1. wurtzite AlN (P63mc), Ca on Al's site next to a vacancy of N, net spin 0 μB at charge 0 and 1 μB at charge -1: HISS (remark: such values missed their lab check) vertical transition energy for radiative electron capture, initial charge state 0 0.57 eV, vertical optical transition energy for electron ionization at q = -1 2.31 eV, vertical photoluminescence energy for hole capture at charge -1 4.31 eV, E_opt (vertical), hole photoionization to the valence band from charge 0 6.05 eV
2. C-type yttria, F at the O position, net spin moment: 1 μB for charge 0, 0 μB for charge -1, metastable defect configuration for charge -1: hybrid DFT (HSE06) (remark: a lower electronic state was found; the host also self-traps holes; such energies were too low in their lab check) vertical photoluminescence energy for hole capture at charge -1 4.61 eV
3. bixbyite indium(III) oxide (#206), Rh at the In position, In site, CN = 6 (O), d_avg = 2.18 Å, M = 1 μB (q = +1), 0 μB (q = 0): DFT (r2SCAN) (remark: the host also self-traps holes; such energies were too low in their lab check) vertical photoluminescence energy for hole capture at charge 0 0.41 eV, E_opt (vertical), hole photoionization to the valence band from charge +1 1.56 eV
4. beta-gallium(III) oxide, Mo at the Ga position, Ga site, CN = 6 (O), d_avg = 2.00 Å, M = 1 μB (q = +2), 2 μB (q = +1): hybrid DFT (HSE06) (remark: the host also self-traps holes; such energies were too low in their lab check) vertical photoluminescence energy for hole capture at charge +1 1.08 eV, E_opt (vertical), hole photoionization to the valence band from charge +2 3.08 eV
5. 3C-silicon carbide (#216), Sc at the Si position, net magnetization 1 μB (q = 0), 0 μB (q = -1): DFT (r2SCAN) (remark: such energies were too low in their lab check) vertical transition energy for radiative electron capture, initial charge state 0 1.03 eV, E_opt (vertical), hole photoionization to the valence band from charge 0 0.69 eV
6. baddeleyite-type hafnia, pair made of an O-site vacancy and an O-site vacancy, O sites with 4 Hf ligands, mean bond length 2.20 Å, and 4 Hf ligands, mean bond length 2.20 Å, net spin moment 1 μB when the charge is -1 and 0 μB when it is -2: DD-r2SCAN (remark: the spin is unsure; a lower electronic state was found; the host also self-traps holes; such values missed their lab check) vertical photoluminescence energy for hole capture at charge -2 5.21 eV, E_opt (vertical), hole photoionization to the valence band from charge -1 6.49 eV
7. GaN (gallium(III) nitride), pair made of S at the N position and a Ga-site vacancy, net spin moment: 3 μB for charge +1, 2 μB for charge 0, metastable defect configuration for charge 0: DD-r2SCAN (remark: the spin is unsure; such values missed their lab check) vertical transition energy for radiative electron capture, initial charge state +1 1.59 eV, vertical optical transition energy for electron ionization at q = 0 2.86 eV, vertical photoluminescence energy for hole capture at charge 0 0.83 eV, E_opt (vertical), hole photoionization to the valence band from charge +1 2.11 eV
8. Si (silicon), pair made of substitutional Ge and substitutional In, net magnetization 1 μB (q = 0), 0 μB (q = -1): DD-r2SCAN (remark: such values missed their lab check) vertical transition energy for radiative electron capture, initial charge state 0 0.86 eV, E_opt (vertical), hole photoionization to the valence band from charge 0 0.29 eV